1. O_i near the o-Hf0.5Zr0.5O2(100)/a-SiO2 interface, 0.4 Å into the orthorhombic Hf0.5Zr0.5O2 from interface 1, bonded to 1 Hf + 2 O at charge +2, bonded to 1 Hf + 1 Si + 1 Zr at charge -2: DFT (r2SCAN) (remark: one site in one model; a metastable level in HSE06; the defect moves or rebonds away from this site; the same calculation in HSE06 missed its lab check) ε(+2/0) − E_VBM (orthorhombic Hf0.5Zr0.5O2) 0.50 eV, ε(0/-1) − E_VBM (orthorhombic Hf0.5Zr0.5O2) 1.66 eV, ε(-1/-2) − E_VBM (orthorhombic Hf0.5Zr0.5O2) 0.84 eV